- LiS8 [C2/m]: rVV10 mean atomic volume 21 A^3/atom
- Sr2As [I4/mmm]: BLYP mean atomic volume 35 A^3/atom
- B2NP [Pmn21], at a pressure of 6 GPa: GFN1-xTB (tight binding) mean atomic volume 9 A^3/atom
- Sn5Se4Te [Immm]: PET-OMat-S (machine-learned potential) mean atomic volume 29 A^3/atom